First-principles data

Formula, Symmetry, Case, Functional, Result
FeCoAl2, I41/amd, "Ni substituting for Fe, 12.5% Ni", PBEsol, density of states within about 0.4 eV of the Fermi level 0.744 states/eV per atom; spin polarisation near the Fermi level -18.80 %; net spin moment of the cell 1.729 μB; largest spin moment on one atom 0.561 μB
IrSr3N3, P6_3/m, -, r²SCAN, density of states within about 0.4 eV of the Fermi level 0.586 states/eV per atom
LaMg2Si2, P4/mmm, -, HISS, density of states within about 0.4 eV of the Fermi level 0.263 states/eV per atom
CoGa4Al, I4/mcm, "Pb substituting for Al, 1 in 4", r²SCAN, density of states within about 0.4 eV of the Fermi level 0.328 states/eV per atom
Al2Cu2PtRhTi2, P-4m2, -, PBEsol, density of states within about 0.4 eV of the Fermi level 0.555 states/eV per atom
Hf8C3N4, C2/m, "Sn on the Hf site (next to 1 C and 4 N), 1-in-16 replacement", r2SCAN+D3(BJ), density of states within about 0.4 eV of the Fermi level 0.259 states/eV per atom
RuRh2CoAl4, C2/m, -, r²SCAN, density of states within about 0.4 eV of the Fermi level 0.193 states/eV per atom
RhMnCaP2, I-4m2, "neutral antisite Mn on the P sublattice, 25 atoms per supercell", N12, density of states within about 0.4 eV of the Fermi level 0.835 states/eV per atom; spin polarisation near the Fermi level -23.81 %; net spin moment of the cell 9.315 μB; largest spin moment on one atom 2.499 μB